formula  symmetry  case  method  remark  result
tetragonal Cs4F2ICl  P4/mnc, #128  -  PBE0@PBE  -  calculated band gap 5.72 eV
orthorhombic MnCoFe6  Pmm2, #25  -  DFT (r2SCAN)  doubtful: it includes the strain energy of another functional's geometry  formation energy 0.60 eV/atom
trigonal IrRh2  P-3m1, #164  -  DFT-PBE  -  density of states within about 0.2 eV of the Fermi level 1.233 states/eV per atom
triclinic KMoS2  P-1, #2  [100] axis strained uniaxially by -2%  DFT-PBEsol  -  energy relative to the unstrained cell 3.597 meV/atom; uniaxial stress, positive in tension -2.869 GPa
trigonal GeTiO4  P312, #149  (0001) in-plane biaxial strain of -1%  AM05  -  calculated band gap 3.85 eV
β-Sn-type indium antimonide  -  +1% biaxial strain parallel to (001), zero out-of-plane strain  DFT-PBEsol  -  density of states within about 0.2 eV of the Fermi level 0.414 states/eV per atom; mean Fermi velocity 12.01 10⁵ m/s; energy relative to the unstrained cell 2.225 meV/atom; mean in-plane stress, positive in tension 1.242 GPa
monoclinic TiSi3O8  P2/m, #10  -  MACE-MPA-0+D3(BJ) (machine-learned potential)  -  bulk modulus 274 GPa
In2Al3As5  C2  +2% biaxial strain in the (001) plane  SevenNet-l3i5+D3(BJ) (machine-learned potential)  -  volume 25.5 Å³/atom
alpha-NaOH  Cmcm  -0.5% uniaxial strain along [100]  DFT-PBE  -  energy relative to the unstrained cell 0.061 meV/atom; uniaxial stress, positive in tension -0.368 GPa
Ge2ZrSnO6  R3m  +2% biaxial strain in the (10-10) plane  DFT-PBEsol  -  electron effective mass 0.79 m_e
SnGeSi2O8  Pm  -  DFT-PBE  -  calculated band gap 2.37 eV
cubic LaGa6  Pm-3m, #221  -  DFT (r2SCAN)  -  volume 28.1 Å³/atom
trigonal ordered HgS0.5Se0.5  P3m1, #156  -  PET-OMAD-S (machine-learned potential)  -  bulk modulus 53 GPa
orthorhombic ScInAlN3  Imm2, #44  uniaxial ε_[100] = -1.5%, ε_⊥ = 0  DFT-PBE  -  mean distance to the nearest neighbour 2.124 Å; shortest distance from Sc to its first shell of neighbours 2.140 Å; longest distance from Sc to its first shell of neighbours 2.311 Å
trigonal TaMoN2  P3m1, #156  -  PET-OMat-S (machine-learned potential)  -  lowest optical phonon at the zone centre (negative if imaginary) 80.24 cm⁻¹
orthorhombic KBiHf2O6  Amm2, #38  pressure: 15 GPa  HSE06@PBE  -  calculated smallest direct gap 5.673 eV